Simulation summary

With r2SCAN, we obtain for Ti2TaTl (space group P4/mmm) an energy of formation of -0.04 eV/atom. Calculations on Ba$_{3}$Sm$_{2}$WO$_{9}$ (space group P-3m1) with r2SCAN yield an energy of formation of -3.17 eV/atom. Calculations on Sn$_{3}$As$_{2}$Te$_{6}$ (space group R-3m) with r2SCAN+rVV10 yield an energy of formation of -0.13 eV/atom. Calculations on Dy6TmS8 (space group Fm-3m) with r2SCAN yield an energy of formation of -2.35 eV/atom. With r2SCANh, we obtain for Ba2TeO5 (space group P-1) (no spin) an energy of formation of -2.26 eV/atom. Calculations on Ag$_{2}$HgGeTeSe$_{3}$ (space group P1) with r2SCAN yield an energy of formation of -0.22 eV/atom. With r2SCAN, we obtain for DyPdTl (space group P-62m) an energy of formation of -0.74 eV/atom. Calculations on K$_{4}$Fe$_{4}$(PO$_{4}$)$_{5}$ (space group Cc) with r2SCAN+U yield an energy of formation of -2.34 eV/atom.